Computed values

Calculations on orthorhombic Ag₂FeSnS₄ (Fmm2, no. 42) with DFT-r2SCAN yield a maximum site-projected spin moment of 3.363 μB. Calculations on tetragonal oxygen (P4₂/mnm, no. 136) with rVV10 yield a maximum site-projected spin moment of 0.644 μB.